Q: What does LAK give for the (110) surface of AlVO4 (space group Cmcm) (9.1 Å film)?
A: The VBM depth below vacuum is 8.10 eV.